BLYP run on trigonal Cu2Pt in P-3m1, no. 164 finished: density of states N(E) averaged over approximately E_F ± 0.2 eV = 0.382 states/eV per atom, mean carrier speed at the Fermi energy = 7.972 10⁵ m/s
GGA-PBEsol run on tetragonal MnMg3N2O in P4/mmm, no. 123 finished: density of states N(E) averaged over approximately E_F ± 0.2 eV = 0.278 states/eV per atom, spin polarization around the Fermi energy = 37.30 %, Voigt–Reuss–Hill shear modulus = 94.70 GPa, Young's modulus E in the Hill approximation = 228.1 GPa, single-crystal elastic constant C11 = 241.5 GPa, single-crystal elastic constant C12 = 50.78 GPa
DFT-LDA run on orthorhombic Au3Cu2Sb in Cmmm, no. 65 finished: density of states N(E) averaged over approximately E_F ± 0.2 eV = 0.307 states/eV per atom
LAK run on VWCN in P3m1, +1.6% uniaxial strain along [1-100] finished: density of states N(E) averaged over approximately E_F ± 0.2 eV = 0.531 states/eV per atom
optB88-vdW run on rhombohedral MoZrHfSe6 in R3, no. 146 finished: density of states N(E) averaged over approximately E_F ± 0.2 eV = 0.433 states/eV per atom, spin polarization around the Fermi energy = 59.02 %, highest spin magnetic moment among all atomic sites = 1.458 Bohr magnetons
vdW-DF-C09 run on tetragonal Ni2CoGe in P4/mmm, no. 123 finished: density of states N(E) averaged over approximately E_F ± 0.2 eV = 1.019 states/eV per atom, mean carrier speed at the Fermi energy = 1.575 10⁵ m/s, spin polarization around the Fermi energy = -36.21 %, highest spin magnetic moment among all atomic sites = 0.531 Bohr magnetons
r2SCAN-L run on monoclinic HfH4 in C2/c, no. 15, at 2 GPa finished: density of states N(E) averaged over approximately E_F ± 0.2 eV = 0.046 states/eV per atom
r2SCAN meta-GGA run on Zn6LaSc in P4/mmm finished: density of states N(E) averaged over approximately E_F ± 0.2 eV = 0.340 states/eV per atom
r2SCAN meta-GGA run on monoclinic YC2 in C2/c, no. 15 finished: density of states N(E) averaged over approximately E_F ± 0.2 eV = 0.256 states/eV per atom, Voigt–Reuss–Hill shear modulus = 45.98 GPa, Young's modulus E in the Hill approximation = 120.0 GPa, Hill-averaged Poisson ratio = 0.305, polycrystalline P-wave velocity = 6.074 km/s, transverse wave speed c_T in a polycrystalline solid = 3.220 km/s
vdW-DF-cx run on tetragonal Ni2PdRhGe2 in P4mm, no. 99, +1.5% uniaxial strain along [100] finished: density of states N(E) averaged over approximately E_F ± 0.2 eV = 0.404 states/eV per atom
SCAN run on orthorhombic MoTa2Ge2Si4 in C222, no. 21 finished: density of states N(E) averaged over approximately E_F ± 0.2 eV = 0.226 states/eV per atom
MS-B86bl run on orthorhombic NbMo3 in Cmcm, no. 63 (remark: doubtful) finished: density of states N(E) averaged over approximately E_F ± 0.2 eV = 0.464 states/eV per atom
r2SCAN meta-GGA run on tetragonal Ru3Mo2 in I4/mmm, no. 139 finished: density of states N(E) averaged over approximately E_F ± 0.2 eV = 1.123 states/eV per atom
HSE06 hybrid DFT run on Rh2CoAl3 in P4/mmm finished: density of states N(E) averaged over approximately E_F ± 0.2 eV = 0.186 states/eV per atom, spin polarization around the Fermi energy = 39.09 %, highest spin magnetic moment among all atomic sites = 1.154 Bohr magnetons
r2SCAN meta-GGA run on tetragonal CuRh8 in I4/mmm, no. 139 finished: density of states N(E) averaged over approximately E_F ± 0.2 eV = 1.643 states/eV per atom
WC run on TaNbC2 in P-6m2, at 5 GPa finished: density of states N(E) averaged over approximately E_F ± 0.2 eV = 0.399 states/eV per atom, mean carrier speed at the Fermi energy = 4.449 10⁵ m/s
SCAN+rVV10 run on orthorhombic AlNb4 in Fmmm, no. 69, +0.75% uniaxial strain along [001] finished: density of states N(E) averaged over approximately E_F ± 0.2 eV = 0.920 states/eV per atom
r2SCAN-L run on BaScB2O6 in R-3, +1% uniaxial strain along [1-100] finished: density of states N(E) averaged over approximately E_F ± 0.2 eV = 0.522 states/eV per atom
TM run on orthorhombic AlW8 in Immm, no. 71 finished: density of states N(E) averaged over approximately E_F ± 0.2 eV = 0.579 states/eV per atom
r2SCAN+D3(BJ) run on Pt3Se4Te2 in Cm, at 4.5 GPa finished: density of states N(E) averaged over approximately E_F ± 0.2 eV = 0.296 states/eV per atom
r2SCAN meta-GGA run on monoclinic FeMnB8 in P2/m, no. 10 finished: density of states N(E) averaged over approximately E_F ± 0.2 eV = 0.169 states/eV per atom, spin polarization around the Fermi energy = -25.00 %, Voigt–Reuss–Hill shear modulus = 238.0 GPa, Young's modulus E in the Hill approximation = 557.7 GPa, highest spin magnetic moment among all atomic sites = 0.687 Bohr magnetons, Hill-averaged Poisson ratio = 0.172
GGA-PBEsol run on V4ZnAlC2 in P-6m2, +2% uniaxial strain along [1-100] finished: density of states N(E) averaged over approximately E_F ± 0.2 eV = 0.553 states/eV per atom, strain energy = 4.359 meV atom⁻¹, σ (uniaxial, tension positive) = 6.015 GPa
GGA-PBEsol run on cubic Co5Zr in F-43m, no. 216, -3.6% uniaxial strain along [111] finished: density of states N(E) averaged over approximately E_F ± 0.2 eV = 1.282 states/eV per atom, spin polarization around the Fermi energy = -69.57 %, highest spin magnetic moment among all atomic sites = 1.645 Bohr magnetons, magnetocrystalline anisotropy per atom (positive favours an easy axis over an easy plane) = -0.065 meV atom⁻¹, K_MCA (> 0 for an easy axis) = -0.870 MJ/m³, orbital magnetic moment of the most magnetic element = 0.069 Bohr magnetons
r2SCAN meta-GGA run on BaYCo2O5 in P4/mmm, spins ferromagnetic finished: density of states N(E) averaged over approximately E_F ± 0.2 eV = 0.479 states/eV per atom, spin polarization around the Fermi energy = -68.03 %, highest spin magnetic moment among all atomic sites = 2.409 Bohr magnetons